Simulation summary

| crystal | symmetry | method | remark | result |
|---|---|---|---|---|
| Mn3Fe2Pt3Ni4 | Pm | r2SCAN | not the ground state | calculated electronic band gap 0.00 eV |
| gold nickel antimonide AuNiSb₂ | P3̄m1, trigonal | PBE | - | lowest q = 0 optical phonon frequency ν_opt (minus sign if imaginary) 69.87 cm^-1 |